Calculations on the reaction O-Hf(NEt2)3* → O-Hf(NEt2)(NEtCHMe)* + HNEt2 (hydrogen transfer between ligands; following O-H* + Hf(NEt2)4 → O-Hf(NEt2)3* + HNEt2; the grafted Hf is bonded to one O and one OH of the surface) on alpha-cristobalite SiO$_2$ (101) surface, single silanol coverage 4.9 /nm² (periodic surface cell, 1.63 nm²) with ωB97M-V//r2SCAN+rVV10 (remark: not checked against measurements; other bonds change too) yield a reverse activation energy from the adsorbed products of 0.96 eV and an effective energy barrier including the desorption step (largest climb from any state to any later state) of 1.98 eV. With r2SCAN+rVV10, we obtain for the reaction SiH2Cl2(g) → SiHCl2* + H* (dissociative adsorption) at two neighbouring rebonded atoms at a step's foot (bare Si and bare Si) on clean stepped Si(001)-2×1 with rebonded SB steps (periodic surface cell, 4.73 nm²) (remark: this method missed its lab check on barriers; a structure isn't fully relaxed; the steps were kept buckled, though a level form with spins is lower in some methods) a reverse barrier of 2.14 eV.